DFT results

a-InGaO (In:Ga = 2:1), O atom (bonded to 2 In and 2 Ga; 3.78 Å from the defect) at an O vacancy holding two H (charge 0; as two H on metals; the missing O was bonded to 4 In; nearest metals In at 2.2 Å, In at 2.2 Å, In at 2.3 Å, In at 2.4 Å and Ga at 3.7 Å) by r2SCAN (remark: such values missed their lab check; a learned potential made the glass) → quadrupole coupling C_Q of ¹⁷O 3.52 MHz, field-gradient asymmetry η 0.56